Calculations on CuZn₂ScSe₄ (I-42m) ((001) in-plane biaxial strain of -2%) with PET-OMAD-S (machine-learned potential) yield a volume of 22.7 Å³ per atom.
Calculations on a free-standing 2D crystal of MnBi₂S₄ with HSE yield an ionization energy of 6.24 eV.
Calculations on PbAl₂HfO₆ (R32) with r²SCAN+rVV10 yield an electron effective mass of 0.95 electron masses.
With GGA-PBEsol, we obtain for B2 PdCu a lattice constant a of 2.963 Å, a density of 10.85 g/cm³ and a mean distance to the nearest neighbour of 2.566 Å. In the lab, PdCu (Pm-3m) shows a = 3.004 Å (CsCl type).
With GGA-PBEsol, we obtain for Sr₂RuSnO₆ (I4/m) (under uniaxial strain of +4.5% in the [110] direction) a volume of 13.0 Å³ per atom.
With TASK, we obtain for WSTe (R3m) (external pressure of 1 GPa) a hole mass (harmonic mean over directions) of 0.657 m_e.
With HSE06@PBE, we obtain for Zn₂SSe (P3m1) (+1% axial strain along [0001] at fixed cross-section) a calculated band gap of 2.42 eV.
Calculations on TaWC2 (Pmm2) (+2% biaxial strain in the (001) plane) with GGA-PBE yield a volume of 11.4 Å³ per atom.
With HSE03, we obtain for Ge₂In₂STe₄ (Cm) a calculated band gap of 0.20 eV.
With r²SCAN, we obtain for Si5Ge3 (P-43m) (-0.75% uniaxial strain along [110]) a lowest optical phonon at the zone centre (negative if imaginary) of 107.1 cm⁻¹.
With MACE-MPA-0+D3(BJ) (machine-learned potential), we obtain for SnSiO₄ (F-43m) a lowest optical phonon at the zone centre (negative if imaginary) of -138.8 cm⁻¹.
Calculations on Rb₂TaCl₆ (Fm-3m) with GGA-PBE yield a Poisson's ratio (Hill average) of 0.284, a longitudinal speed of sound in a polycrystal of 2.217 km/s, a transverse speed of sound in a polycrystal of 1.218 km/s and an elastic Debye temperature of 129.4 K.